Computed values

on Mo(111), the step Mo((CH3)3CN)(a) → Mo(a) + (CH3)3CN(a) | harmonic transition-state theory on r²SCAN+rVV10//rev-vdW-DF2 (remark: the same calculation in rev-vdW-DF2 missed its lab check on barriers) | log10 kf(200 °C) in s⁻¹: 2.9 | log10 kf(300 °C) in s⁻¹: 4.6 | log10 kf(400 °C) in s⁻¹: 5.8 | log10 of the reverse rate coefficient in s⁻¹ per surface site at 300 °C, for unit coverages of the reacting species: 7.2
the reaction Ru(C2H5)(CO)2* → Ru(C2H5)(CO)* + CO* on Ru(10-15) | harmonic transition-state theory on rev-vdW-DF2 (remark: this method missed its lab check on barriers) | log10 kf(200 °C) in s⁻¹: 12.3 | log10 kf(300 °C) in s⁻¹: 12.4 | log10 kf(400 °C) in s⁻¹: 12.5 | log10 of the reverse rate coefficient in s⁻¹ per surface site at 300 °C, for unit coverages of the reacting species: 10.9
decomposition of adsorbed CNC(CH2)NC to adsorbed CH2CNC and adsorbed CN on the Rh(111) surface | harmonic transition-state theory on r²SCAN+rVV10//rev-vdW-DF2 (remark: the same calculation in rev-vdW-DF2 missed its lab check on barriers; the slab's lower magnetic state isn't used) | log10 kf(200 °C) in s⁻¹: 1.8 | log10 kf(300 °C) in s⁻¹: 3.7 | log10 kf(400 °C) in s⁻¹: 5.0 | log10 of the reverse rate coefficient in s⁻¹ per surface site at 300 °C, for unit coverages of the reacting species: 4.9
elementary step AlHF* + * → AlH* + F* on Ir(111) | harmonic transition-state theory on optB88-vdW//rev-vdW-DF2 (remark: the same calculation in rev-vdW-DF2 missed its lab check on barriers; a bond is so stretched that an adsorbate may be little more than its pieces) | log10 kf(200 °C) in s⁻¹: -12.8 | log10 kf(300 °C) in s⁻¹: -8.4 | log10 kf(400 °C) in s⁻¹: -5.3